Calculated properties

DFT-PBEsol predicts that perovskite SrTiO3 with 4 Ba for Sr in 8 formula units (one quasi-random cell, (001) film at +3% biaxial strain, space group Ama2, pseudocubic axes a ≤ b, single domain at 0 K and fixed strain) (remark: the same calculation in r2SCAN+rVV10 missed its lab check; for one orientation of the dopants; the cell is polar, so this may be a frozen ferroelectric's response; omits the quantum motion that keeps real SrTiO3 non-polar) has a permittivity between fields of ±1 MV/cm (normal to the film) of 68.0, a polarization induced by 1 MV/cm (normal to the film) of 5.93 μC/cm² and an energy density stored at 1 MV/cm (normal to the film) of 2.93 J/cm³.
r²SCAN+rVV10 with PBEsol's Born charges and ε∞ gives calcium-doped TiO2 anatase with interstitial hydrogen (1 Ca in place of Ti and 2 H_int in 16 formula units) (lowest arrangement found, stress-free, space group C2, the ideal anatase cell's axes a ≤ b, single domain at 0 K and fixed strain) (remark: this method missed its lab check) a permittivity between fields of ±1 MV/cm (along b) of 49.9, a polarization induced by 1 MV/cm (along b, in the stiffer sense) of 4.33 μC/cm², an energy density stored at 1 MV/cm (along b, in the stiffer sense) of 2.15 J/cm³, a polarization induced by 1 MV/cm (along b, in the softer sense) of 4.34 μC/cm² and an energy density stored at 1 MV/cm (along b, in the softer sense) of 2.16 J/cm³.
DFT (LDA) gives anatase TiO2:Ce (1 Ce_Ti per 8 f.u.) (stress-free, space group Cmm2, the ideal anatase cell's axes a ≤ b, single domain at 0 K and fixed strain) (remark: the same calculation in r2SCAN+rVV10 missed its lab check; functionals give different space groups; the cell is polar, so this may be a frozen ferroelectric's response) a permittivity between fields of ±1 MV/cm (along a) of 73.5, a polarization induced by 1 MV/cm (along a) of 6.42 μC/cm² and an energy density stored at 1 MV/cm (along a) of 2.88 J/cm³.
r²SCAN+rVV10 with PBEsol's Born charges and ε∞ gives Sc-doped rutile TiO2 with 2 Sc replacing Ti and 1 O vacancy per 8 formula units (lowest arrangement found, (110) film clamped to the lattice of IrO2, space group Imm2, the ideal rutile cell's axes a ≤ b, single domain at 0 K and fixed strain) (remark: this method missed its lab check; for one orientation of the dopants; undoped rutile TiO2 comes out much too soft) a permittivity between fields of ±1 MV/cm (normal to the film) of 18.8, a polarization induced by 1 MV/cm (normal to the film, in the stiffer sense) of 1.55 μC/cm² and an energy density stored at 1 MV/cm (normal to the film, in the stiffer sense) of 0.77 J/cm³.
DFT (LDA) gives (Sc, Ta) co-doped anatase TiO2 (2 Sc_Ti + 2 Ta_Ti in 8 f.u.) (lowest arrangement found, stress-free, space group P-1, the ideal anatase cell's axes a ≤ b, single domain at 0 K and fixed strain) (remark: the same calculation in r2SCAN+rVV10 missed its lab check) a permittivity between fields of ±1 MV/cm (along b) of 46.5, a polarization induced by 1 MV/cm (along b) of 4.03 μC/cm² and an energy density stored at 1 MV/cm (along b) of 1.99 J/cm³.
DFT (LDA) gives Al-doped rutile TiO2 with 2 Al replacing Ti and 1 O vacancy per 8 formula units (lowest arrangement found, (101) film strained 50% of the way to the lattice of IrO2, space group P1, the ideal rutile cell's axes, single domain at 0 K and fixed strain) (remark: the same calculation in r2SCAN+rVV10 missed its lab check; undoped rutile TiO2 comes out much too soft) a permittivity between fields of ±1 MV/cm (normal to the film) of 58.7, a polarization induced by 1 MV/cm (normal to the film, in the stiffer sense) of 5.03 μC/cm² and an energy density stored at 1 MV/cm (normal to the film, in the stiffer sense) of 2.47 J/cm³.
DFT-PBEsol predicts that the 8-formula-unit anatase TiO2 cell containing 2 Al_Ti and 2 F_O (lowest arrangement found, stress-free, space group P2221, the ideal anatase cell's axes a ≤ b, single domain at 0 K and fixed strain) (remark: the same calculation in r2SCAN+rVV10 missed its lab check) has a permittivity between fields of ±1 MV/cm (along b) of 39.8, a polarization induced by 1 MV/cm (along b) of 3.43 μC/cm² and an energy density stored at 1 MV/cm (along b) of 1.69 J/cm³.
r²SCAN+rVV10 with PBEsol's Born charges and ε∞ predicts that Ge-substituted perovskite SrTiO3 (1 Ge on Ti sites per 8 formula units) (stress-free, space group R-3, pseudocubic axes a ≤ b ≤ c, single domain at 0 K and fixed strain) (remark: this method missed its lab check; functionals disagree on whether it's polar; its symmetry isn't settled; omits the quantum motion that keeps real SrTiO3 non-polar) has a permittivity between fields of ±1 MV/cm (along c) of 172, a polarization induced by 1 MV/cm (along c) of 15.18 μC/cm² and an energy density stored at 1 MV/cm (along c) of 5.20 J/cm³.
DFT (LDA) gives rutile TiO2 with 1 Sr for Ti and 2 interstitial H in 16 formula units (lowest arrangement found, stress-free, space group P1, the ideal rutile cell's axes a ≤ b, single domain at 0 K and fixed strain) (remark: the same calculation in r2SCAN+rVV10 missed its lab check; the rutile cell can't hold a distortion that may lower it; undoped rutile TiO2 comes out much too soft) a permittivity between fields of ±1 MV/cm (along c) of 134, a polarization induced by 1 MV/cm (along c, in the stiffer sense) of 11.44 μC/cm², an energy density stored at 1 MV/cm (along c, in the stiffer sense) of 5.60 J/cm³, a polarization induced by 1 MV/cm (along c, in the softer sense) of 12.19 μC/cm² and an energy density stored at 1 MV/cm (along c, in the softer sense) of 6.09 J/cm³.
DFT-PBEsol predicts that TiO2 in the rutile structure with Al on 1 of the Ti sites and Li on 1 of the interstitial sites in 16 formula units (lowest arrangement found, stress-free, space group Cm, the ideal rutile cell's axes a ≤ b, single domain at 0 K and fixed strain) (remark: the same calculation in r2SCAN+rVV10 missed its lab check; the rutile cell can't hold a distortion that may lower it; undoped rutile TiO2 comes out much too soft) has a permittivity between fields of ±1 MV/cm (along c) of 168, a polarization induced by 1 MV/cm (along c) of 14.77 μC/cm² and an energy density stored at 1 MV/cm (along c) of 7.16 J/cm³.
r²SCAN+rVV10 with PBEsol's Born charges and ε∞ gives a perovskite SrTiO3 supercell of 4 formula units with 1 Ti replaced by Sc and another 1 by Nb (lowest arrangement found, stress-free, space group P1, pseudocubic axes a ≤ b ≤ c, single domain at 0 K and fixed strain) (remark: this method missed its lab check; functionals disagree on how polar it is; the cell is polar, so this may be a frozen ferroelectric's response; omits the quantum motion that keeps real SrTiO3 non-polar) a permittivity between fields of ±1 MV/cm (along c) of 115, a polarization induced by 1 MV/cm (along c, in the stiffer sense) of 9.35 μC/cm², an energy density stored at 1 MV/cm (along c, in the stiffer sense) of 3.91 J/cm³, a polarization induced by 1 MV/cm (along c, in the softer sense) of 10.79 μC/cm² and an energy density stored at 1 MV/cm (along c, in the softer sense) of 4.37 J/cm³.
r²SCAN+rVV10 with PBEsol's Born charges and ε∞ predicts that rock-salt MgO with 2 Be for Mg in 16 formula units (one quasi-random cell, (111) film at +2% biaxial strain, space group P1, pseudocubic axes a ≤ b ≤ c, single domain at 0 K and fixed strain) (remark: not checked against measurements; r2SCAN+rVV10 misses the rise in permittivity seen in real (Be,Mg)O films) has a permittivity between fields of ±1 MV/cm (normal to the film) of 10.1, a polarization induced by 1 MV/cm (normal to the film, in the stiffer sense) of 0.81 μC/cm² and an energy density stored at 1 MV/cm (normal to the film, in the stiffer sense) of 0.40 J/cm³.
DFT (LDA) gives TiO2 in its anatase form ((112) film at -1% biaxial strain, space group C2/c, the ideal anatase cell's axes a ≤ b, single domain at 0 K and fixed strain) (remark: the same calculation in r2SCAN+rVV10 missed its lab check) a permittivity between fields of ±1 MV/cm (normal to the film) of 49.0, a polarization induced by 1 MV/cm (normal to the film) of 4.25 μC/cm² and an energy density stored at 1 MV/cm (normal to the film) of 2.12 J/cm³.
DFT-PBEsol gives anatase TiO2:Si (3 Si_Ti per 8 f.u.) (one quasi-random cell, stress-free, space group P2, the ideal anatase cell's axes a ≤ b, single domain at 0 K and fixed strain) (remark: the same calculation in r2SCAN+rVV10 missed its lab check) a permittivity between fields of ±1 MV/cm (along b) of 27.7, a polarization induced by 1 MV/cm (along b) of 2.37 μC/cm² and an energy density stored at 1 MV/cm (along b) of 1.18 J/cm³.
DFT-PBEsol predicts that perovskite SrTiO3 with 1 Y for Ti and 1 Ta for Ti in 4 formula units (lowest arrangement found, stress-free, space group P1, pseudocubic axes a ≤ b ≤ c, single domain at 0 K and fixed strain) (remark: the same calculation in r2SCAN+rVV10 missed its lab check; the field probably drives it into or near another form; the cell is polar, so this may be a frozen ferroelectric's response; omits the quantum motion that keeps real SrTiO3 non-polar) has a permittivity between fields of ±1 MV/cm (along a) of 110, a polarization induced by 1 MV/cm (along a, in the stiffer sense) of 5.37 μC/cm², an energy density stored at 1 MV/cm (along a, in the stiffer sense) of 2.53 J/cm³, a polarization induced by 1 MV/cm (along a, in the softer sense) of 13.95 μC/cm² and an energy density stored at 1 MV/cm (along a, in the softer sense) of 8.08 J/cm³.
DFT (LDA) predicts that rutile TiO2 with 1 Ba for Ti and 1 O vacancy in 8 formula units (lowest arrangement found, stress-free, space group Cm, the ideal rutile cell's axes a ≤ b, single domain at 0 K and fixed strain) (remark: the same calculation in r2SCAN+rVV10 missed its lab check; the rutile cell is partly reconstructed; undoped rutile TiO2 comes out much too soft) has a permittivity between fields of ±1 MV/cm (along c) of 26.0, a polarization induced by 1 MV/cm (along c, in the stiffer sense) of 2.21 μC/cm², an energy density stored at 1 MV/cm (along c, in the stiffer sense) of 1.10 J/cm³, a polarization induced by 1 MV/cm (along c, in the softer sense) of 2.22 μC/cm² and an energy density stored at 1 MV/cm (along c, in the softer sense) of 1.11 J/cm³.
r²SCAN+rVV10 with PBEsol's Born charges and ε∞ predicts that perovskite SrTiO3 ((110) film clamped to the lattice of LaNiO3, space group Imm2, pseudocubic axes a ≤ b, single domain at 0 K and fixed strain) (remark: this method missed its lab check; functionals disagree on whether it's polar; seems to include a switch that may be irreversible; the cell is polar, so this may be a frozen ferroelectric's response; omits the quantum motion that keeps real SrTiO3 non-polar) has a permittivity between fields of ±1 MV/cm (normal to the film) of 249, a polarization induced by 1 MV/cm (normal to the film, in the stiffer sense) of 16.90 μC/cm² and an energy density stored at 1 MV/cm (normal to the film, in the stiffer sense) of 5.62 J/cm³.
DFT-PBEsol predicts that Al-doped rutile TiO2 with 2 Al replacing Ti and 1 O vacancy per 8 formula units (lowest arrangement found, (101) film at +2% biaxial strain, space group P1, the ideal rutile cell's axes, single domain at 0 K and fixed strain) (remark: the same calculation in r2SCAN+rVV10 missed its lab check; the cell is polar, so this may be a frozen ferroelectric's response; undoped rutile TiO2 comes out much too soft) has a permittivity between fields of ±1 MV/cm (normal to the film) of 71.6, a polarization induced by 1 MV/cm (normal to the film, in the stiffer sense) of 5.96 μC/cm² and an energy density stored at 1 MV/cm (normal to the film, in the stiffer sense) of 2.90 J/cm³.
DFT (LDA) predicts that Ge-substituted rutile TiO2 (1 Ge_Ti per 8-f.u. cell) (stress-free, space group C2/m, the ideal rutile cell's axes a ≤ b, single domain at 0 K and fixed strain) (remark: the same calculation in r2SCAN+rVV10 missed its lab check; undoped rutile TiO2 comes out much too soft) has a permittivity between fields of ±1 MV/cm (along c) of 142, a polarization induced by 1 MV/cm (along c) of 12.47 μC/cm² and an energy density stored at 1 MV/cm (along c) of 5.99 J/cm³.
DFT-PBEsol predicts that rutile TiO2 ((100) film strained 50% of the way to the lattice of SnO2, space group Pnn2, the ideal rutile cell's axes, single domain at 0 K and fixed strain) (remark: the same calculation in r2SCAN+rVV10 missed its lab check; the cell is polar, so this may be a frozen ferroelectric's response; undoped rutile TiO2 comes out much too soft) has a permittivity between fields of ±1 MV/cm (normal to the film) of 81.8, a polarization induced by 1 MV/cm (normal to the film) of 7.15 μC/cm² and an energy density stored at 1 MV/cm (normal to the film) of 3.55 J/cm³.
DFT-PBEsol predicts that rutile-structured TiO2 ((001) film strained 50% of the way to the lattice of RhO2, space group P42/mnm, the ideal rutile cell's axes a ≤ b, single domain at 0 K and fixed strain) (remark: the same calculation in r2SCAN+rVV10 missed its lab check; undoped rutile TiO2 comes out much too soft) has a permittivity between fields of ±1 MV/cm (normal to the film) of 341, a polarization induced by 1 MV/cm (normal to the film) of 30.08 μC/cm² and an energy density stored at 1 MV/cm (normal to the film) of 11.91 J/cm³.
DFT (LDA) gives a (001) superlattice of rutile TiO2 and GeO2 (1 and 3 cation planes in turn, stress-free, space group Cmmm, the ideal rutile cell's axes a ≤ b, single domain at 0 K and fixed strain) (remark: the same calculation in r2SCAN+rVV10 missed its lab check; undoped rutile TiO2 comes out much too soft) a permittivity between fields of ±1 MV/cm (normal to the layers) of 18.4, a polarization induced by 1 MV/cm (normal to the layers) of 1.54 μC/cm² and an energy density stored at 1 MV/cm (normal to the layers) of 0.77 J/cm³.
DFT-PBEsol predicts that anatase TiO2:Sn (1 Sn_Ti per 8 f.u.) ((101) film at -2% biaxial strain, space group Cm, the ideal anatase cell's axes, single domain at 0 K and fixed strain) (remark: the same calculation in r2SCAN+rVV10 missed its lab check) has a permittivity between fields of ±1 MV/cm (normal to the film) of 65.4, a polarization induced by 1 MV/cm (normal to the film, in the stiffer sense) of 5.57 μC/cm² and an energy density stored at 1 MV/cm (normal to the film, in the stiffer sense) of 2.74 J/cm³.
DFT-PBEsol predicts that aluminum-doped TiO2 anatase with interstitial lithium (1 Al in place of Ti and 1 Li_int in 8 formula units) (lowest arrangement found, stress-free, space group P222, the ideal anatase cell's axes a ≤ b, single domain at 0 K and fixed strain) (remark: the same calculation in r2SCAN+rVV10 missed its lab check) has a permittivity between fields of ±1 MV/cm (along b) of 62.5, a polarization induced by 1 MV/cm (along b) of 5.45 μC/cm² and an energy density stored at 1 MV/cm (along b) of 2.69 J/cm³.
r²SCAN+rVV10 with PBEsol's Born charges and ε∞ gives perovskite CaTiO3 with 1 La for Ca and 1 N for O in 8 formula units (lowest arrangement found, stress-free, space group P1, pseudocubic axes a ≤ b ≤ c, single domain at 0 K and fixed strain) (remark: this method missed its lab check; functionals disagree on how polar it is; the cell is polar, so this may be a frozen ferroelectric's response; r2SCAN+rVV10 overestimates undoped CaTiO3's permittivity) a permittivity between fields of ±1 MV/cm (along c) of 164, a polarization induced by 1 MV/cm (along c, in the stiffer sense) of 12.33 μC/cm², an energy density stored at 1 MV/cm (along c, in the stiffer sense) of 5.02 J/cm³, a polarization induced by 1 MV/cm (along c, in the softer sense) of 16.54 μC/cm² and an energy density stored at 1 MV/cm (along c, in the softer sense) of 4.43 J/cm³.
DFT-PBEsol gives rutile-structured TiO2 ((110) film strained 25% of the way to the lattice of WO2, space group Imma, the ideal rutile cell's axes a ≤ b, single domain at 0 K and fixed strain) (remark: the same calculation in r2SCAN+rVV10 missed its lab check; undoped rutile TiO2 comes out much too soft) a permittivity between fields of ±1 MV/cm (normal to the film) of 146, a polarization induced by 1 MV/cm (normal to the film) of 12.88 μC/cm² and an energy density stored at 1 MV/cm (normal to the film) of 5.94 J/cm³.
DFT-PBEsol gives perovskite CaHfO3 ((110) film at +2% biaxial strain, space group Pnma, pseudocubic axes a ≤ b, single domain at 0 K and fixed strain) (remark: not checked against measurements) a permittivity between fields of ±1 MV/cm (normal to the film) of 26.5, a polarization induced by 1 MV/cm (normal to the film) of 2.26 μC/cm² and an energy density stored at 1 MV/cm (normal to the film) of 1.12 J/cm³.
DFT (LDA) predicts that a (001) superlattice of anatase TiO2 and GeO2 (3 and 1 cation planes in turn, stress-free, space group P-4m2, the ideal anatase cell's axes a ≤ b, single domain at 0 K and fixed strain) (remark: the same calculation in r2SCAN+rVV10 missed its lab check) has a permittivity between fields of ±1 MV/cm (normal to the layers) of 17.4, a polarization induced by 1 MV/cm (normal to the layers) of 1.45 μC/cm² and an energy density stored at 1 MV/cm (normal to the layers) of 0.73 J/cm³.
r²SCAN+rVV10 with PBEsol's Born charges and ε∞ gives perovskite-structured BaZrO3 ((001) film at -2% biaxial strain, space group I4/mcm, pseudocubic axes a ≤ b, single domain at 0 K and fixed strain) (remark: not checked against measurements) a permittivity between fields of ±1 MV/cm (normal to the film) of 55.1, a polarization induced by 1 MV/cm (normal to the film) of 4.79 μC/cm² and an energy density stored at 1 MV/cm (normal to the film) of 2.36 J/cm³.
r²SCAN+rVV10 with PBEsol's Born charges and ε∞ gives Ba-substituted perovskite SrTiO3 (2 Ba on Sr sites per 8 formula units) (one quasi-random cell, stress-free, space group Cm, pseudocubic axes a ≤ b ≤ c, single domain at 0 K and fixed strain) (remark: this method missed its lab check; seems to include a switch that may be irreversible; the cell is polar, so this may be a frozen ferroelectric's response; omits the quantum motion that keeps real SrTiO3 non-polar) a permittivity between fields of ±1 MV/cm (along a) of 236, a polarization induced by 1 MV/cm (along a, in the stiffer sense) of 13.72 μC/cm², an energy density stored at 1 MV/cm (along a, in the stiffer sense) of 4.86 J/cm³, a polarization induced by 1 MV/cm (along a, in the softer sense) of 27.90 μC/cm² and an energy density stored at 1 MV/cm (along a, in the softer sense) of 4.31 J/cm³.
DFT-PBEsol predicts that a (111) superlattice of rock-salt SrO and BaO (1 and 1 cation planes in turn, stress-free, space group R-3m, pseudocubic axes a ≤ b ≤ c, single domain at 0 K and fixed strain) (remark: not checked against measurements) has a permittivity between fields of ±1 MV/cm (normal to the layers) of 34.8, a polarization induced by 1 MV/cm (normal to the layers) of 2.99 μC/cm² and an energy density stored at 1 MV/cm (normal to the layers) of 1.49 J/cm³.
DFT (LDA) predicts that rutile TiO2–SiO2 with (110) superlattice ordering (2 and 1 cation planes in turn, stress-free, space group Cmmm, the ideal rutile cell's axes a ≤ b, single domain at 0 K and fixed strain) (remark: the same calculation in r2SCAN+rVV10 missed its lab check; functionals give different space groups; undoped rutile TiO2 comes out much too soft) has a permittivity between fields of ±1 MV/cm (normal to the layers) of 33.2, a polarization induced by 1 MV/cm (normal to the layers) of 2.85 μC/cm² and an energy density stored at 1 MV/cm (normal to the layers) of 1.43 J/cm³.